Computed values

According to PBE0-D3(BJ)//ωB97X-D3(BJ), the gas-phase reaction RuO4 + SiF(OSiH3)3 → RuO3(OSi(OSiH3)3)F (second reactant: a molecular model of a fluoride; surface modeled: silica) (remark: not checked against measurements; a species has a lower, rearranged form) has an enthalpy of reaction at 298 K of 142.4 kJ/mol.
At the r²SCAN level, a free-standing 2.22 nm thick (111) film of Ir in Fm-3m (10 atomic layers) shows a relaxed interlayer distance between layers 1 and 2 from the top of 2.173 Å, a relaxed interlayer distance between layers 2 and 3 from the top of 2.212 Å and a relaxed interlayer distance between layers 3 and 4 from the top of 2.233 Å.
According to r²SCAN on r²SCAN+rVV10 geometries, the reaction Si-Si + H2 → Si-H + H-Si of one molecule with one Si-Si bond in silicon (amorphous, hydrogenated, 10 at.% H, cell formula H<sub>12</sub>Si<sub>108</sub>) (for one 2.33 Å bond taken as typical, between an attacked Si with 4 Si nearest neighbours and a leaving Si with 4, at 89°, 111° and 134° to the bond) (remark: barely checked against measurements; a learned potential made the glass; other bonds change too; probably about 0.2 eV too low, to judge by coupled cluster on molecules) has an E<sub>a</sub> (from the molecule's lowest state next to the bond) of 1.90 eV.
According to RPBE//rev-vdW-DF2, Al(N(CH3)2)3 adsorbed on Al/Rh-terminated RhAl(110) precovered with 12.4 F per nm² (in-plane cell area 1.77 nm²) (remark: the same calculation in rev-vdW-DF2 missed its lab check on clean surfaces; the surface itself rearranges; the layer rearranges into a higher form than its reference, and a lower one may exist; an adsorbed state may be short-lived; the layer has a lower arrangement that the search missed; may include a further rebuilding of the surface; it binds differently on the clean surface) has an E<sub>ads</sub> − E<sub>ads</sub>(clean surface), positive if weaker of 0.46 eV.
At the RPBE//rev-vdW-DF2 level, the reaction CCHCHCHCCHCH2CO* + O* → CCHCHCHCCCH2CO* + OH* on Rh(211) shows a reaction barrier referenced to the separately adsorbed reactants of 1.49 eV.
According to B3LYP-D4/C-PCM with no outer waters, aqueous [Pt(SO4)(H2O)3] (square planar, singlet, ligand bound by 1 sulfuryl O; ligand, in any protonation state: sulfate) has an O–H bond length for the most positively charged H of 0.976 Å, a ZPE of 248.2 kJ/mol and a ligancy of Pt of 4.
According to r²SCAN+rVV10//rev-vdW-DF2, the surface reaction Al(CH<sub>3</sub>)<sub>3</sub>I* + TaI<sub>4</sub>* ⟶ Al(CH<sub>3</sub>)<sub>2</sub>I* + Ta(CH<sub>3</sub>)I<sub>4</sub>* on the Al-terminated Al<sub>3</sub>Ta(110) slab (remark: the same calculation in rev-vdW-DF2 missed its lab check; only an estimate, as no saddle converged; further bonds break past the saddle) has a reaction barrier referenced to the separately adsorbed reactants of 1.25 eV.
At the r²SCAN-D4//ωB97X-D3(BJ) level, the gas-phase ligand exchange Pt(MeCp)(CH3)3 + AlI3 → Pt(MeCp)(CH3)2I + Al(CH3)I2 (remark: not checked against measurements) shows a H(TS) − H(separated reactants) at 298 K on the singlet (S = 0) surface of 50.9 kJ/mol.